Calculated properties

When titanium-doped HfO₂ in the polar Pca2_1 phase, Ti on 6.25% of cation sites (Hf₃₀Ti₂O₆₄ SQS supercell, one configuration, matched to the polar phase's (111) plane at 0% biaxial strain, own lowest-energy orientation) is calculated with r²SCAN+rVV10, the average effective coordination number of Ti is 6.0, the average bond length of Ti is 2.022 angstrom, the average effective coordination number of Hf is 6.8, the average bond length of Hf is 2.129 angstrom, the average effective coordination number of O is 3.4 and the average bond length of O is 2.120 angstrom. When a Hf atom (bonded to 7 O at 2.09 to 2.34 Å; 4.9 Å into the amorphous HfO2 from the SiO2/HfO2 interface nearest the channel's upper face) in a stack of Al-incorporated HfO₂/SiO₂ on Si(001) is calculated with HSE06 (remark: one small model of the interface), the IAO atomic charge of hafnium in the electronic ground state is 1.58 e. We ran r²SCAN-D4/SMD//B3LYP-D4 with no outer waters on the aqueous conversion of [InCl3(OH)(H2O)2]⁻ (distorted octahedral, singlet) to [InCl3(OH)]⁻ (tetrahedral, singlet) (water gained or lost referenced to the liquid) (remark: not checked against measurements) and found that its standard Gibbs energy change (ΔG°, 25 °C) is -11.0 kJ mol⁻¹. When antisite N on the Al sublattice in wurtzite aluminum nitride (P6₃mc) (defect charge 0, Cs point symmetry) is calculated with PBEsol at r²SCAN's lattice, the average distance between the defect N atom and 3 neighboring N atoms is 1.535 angstrom. We ran RPBE on r²SCAN geometries on Al on Ta's site in amorphous Ta4N (mean over sites) (remark: not checked against measurements; a learned potential made the glass; sites were chosen for an easy hop of the host's atom) and found that its jump barrier into an adjacent tantalum vacancy is 0.40 eV. We ran r²SCAN ΔSCF on r²SCAN+rVV10 geometries on a surface Rh atom (bonded to H and 9 Rh, and to Si of the adsorbate; 0.1 Å above the adsorbate-free surface's top heavy atom; one of 3 alike) beside reacted SiH4 (split into SiH (on Rh) and 3 × H (on Rh)) on bare Rh(111) surface (surface coverage 1.01 nm⁻²) (remark: its lab check passed, but had no case like this; other products may be lower) and found that its rhodium 3d5/2 electron binding energy below the Fermi level after calibration against a single experimental peak is 307.07 eV, its Rh 3d5/2 BE shift from the substrate signal is -0.15 eV, its Rh 3d5/2 initial-state shift vs. the substrate line is -0.41 eV and its Rh 3d5/2 final-state shift vs. the substrate line is 0.26 eV. When gaseous SF5Cl⁺ (doublet, cation of: chloropentafluorosulfur) is calculated with ωB97X-D3(BJ), the Hirshfeld charge on S is 0.68 e, the least positive Hirshfeld partial charge among the fluorine atoms is 0.00 e, the most positive stockholder (Hirshfeld) charge of any F atom is 0.04 e, the Hirshfeld charge on Cl is 0.27 e, the Hirshfeld spin on S is 0.00 and the Hirshfeld spin population per F atom is 0.00. We ran r²SCAN with HSE06 band edges on Zr-site Si in HZO (P2₁) (ordered structure, atoms exchanged with the bulk elements) (remark: not checked against measurements) and found that its defect formation energy at mid-gap is 4.65 eV and its energetically most favorable charge state, Fermi level halfway between VBM and CBM is 0.00 e. We ran rev-vdW-DF2 on the reaction Ir(MeCp)(cod)(g) + 9/4 CH3OH(g) → Ir(s) + 7 C2H4(g) + 9/4 CO(g) (cod: 1,5-cyclooctadiene) (remark: this method missed its lab check, putting depositions too far uphill) and found that its ΔE_elec of reaction is 5.24 eV, its Gibbs free energy change at 200 °C for gaseous reactants and products each at 1 bar is -0.29 eV, its Gibbs free energy change at 300 °C for gaseous reactants and products each at 1 bar is -1.32 eV and its Gibbs free energy change at 400 °C for gaseous reactants and products each at 1 bar is -2.33 eV. We ran rev-vdW-DF2 on SiI3OC(CH3)(CHC(CH3)(O)) adsorbed on Si-terminated MnP-type RhSi(011) (axes b < a < c) (remark: a lower, chelated state may have been missed) and found that its d(O_ads–Si_surf), shortest is 1.71 angstrom, its d(C_ads–Si_surf), shortest is 1.96 angstrom, its d(I_ads–Si_surf), shortest is 2.93 angstrom, its d(I_ads–Rh_surf), shortest is 2.82 angstrom, its maximum C-C bond length within the adsorbate is 1.52 angstrom and its d_max(C-O) within the adsorbate is 1.46 angstrom. We ran r²SCAN on an O atom (bonded to 2 In and 1 Ga; 3.19 Å from the defect) at an O vacancy (charge 0; the missing O was bonded to 2 In and 1 Ga; nearest metals In at 1.7 Å, In at 2.1 Å, Ga at 2.4 Å, Ga at 3.1 Å and Ga at 3.4 Å) in amorphous InGaZnO4 (cooled at 270 K/ps) (remark: not checked against measurements; a learned potential made the glass; the structure isn't a minimum in HSE06; with the core hole its sign may differ) and found that its initial-state contribution to the O 1s binding energy shift from the average over O atoms in the defect-free film is -0.26 eV and its initial-state O 1s core-level binding energy shift relative to the same atom in the defect-free structure is -0.04 eV. We ran LDA on a 3-layer stack of InSe in AbbA CaaC AbbA stacking (sites lettered from the bottom, anions in capitals) (remark: not checked against measurements; the LDA lacks long-range dispersion) and found that its per-interface interlayer cohesive energy is 10.24 meV/Å^2.